Computed values

Task: estimate the vdW-DF-cx result for tetragonal CdHgSe₂ (space group P4/mmm).
Answer: mean atomic volume 23.4 Å³/atom

Task: estimate the hybrid DFT (HSE06) result for tetragonal Sr₂CaAl (space group P4mm).
Answer: mean atomic volume 40.2 Å³/atom

Task: estimate the hybrid DFT (HSE06) result for monoclinic CoPd₃Ni₈ (space group C2/m).
Answer: mean atomic volume 12.5 Å³/atom

Task: estimate the DFT (PBEsol) result for monoclinic Lu₄N₂O₃ (space group C2/m) (lattice parameters set to La₄N₂O₃ values).
Answer: lowest ω_opt(Γ) (< 0 if imaginary) -120.7 cm⁻¹, average electronic part of the relative permittivity 5.135 and n∞ (orientational average) 2.266

Task: estimate the DFT (r2SCAN) result for monoclinic Sc₆As₂PSe₃ (space group C2/m) (uniaxial [100] strain of +2.4%, laterally clamped).
Answer: lowest ω_opt(Γ) (< 0 if imaginary) 99.21 cm⁻¹

Task: estimate the PET-MAD-S 1.6 (machine-learned potential) result for trigonal Ga₃AlP₂Bi₂ (space group P3m1).
Answer: B0 55 GPa

Q: What does DFT (PBEsol) give for rhombohedral BeHg₃TeS₃ (space group R3m) (remark: without LO-TO splitting)?
A: The highest optical phonon frequency at Γ is 505 cm⁻¹.

Q: What does DFT-LDA give for trigonal GeSi₃ (space group P3m1) (under 4 GPa)?
A: The theoretical minimum direct band gap is 0.703 eV.

Q: What does DFT (r2SCAN) give for orthorhombic CuGaSSe (space group I2₁2₁2₁)?
A: The ρ is 5.036 g/cm³, the ⟨dNN⟩ is 2.324 Å, the cell length a is 5.437 Å, the lattice parameter b is 5.476 Å, the unit cell dimension c is 10.82 Å and the average distance from the Ga site to its 4 nearest neighbors is 2.363 Å.

Q: What does hybrid DFT (HSE06) give for NiPTe (space group P3m1)?
A: The density of states within about 0.2 eV of the Fermi energy is 0.305 states/eV per atom and the mean Fermi velocity ⟨vF⟩ is 9.331 10⁵ m/s.

Task: estimate the hybrid DFT (HSE06) result for FrBiN2 (space group Fd-3m) (on the lattice of FrNbN2).
Answer: theoretical energy gap 0.24 eV

Task: estimate the DFT (PBEsol) result for cubic HgYAuGa (space group F4̄3m) (lattice parameters set to MgYAuGa values) (remark: doubtful).
Answer: mean Fermi velocity ⟨vF⟩ 8.674 10⁵ m/s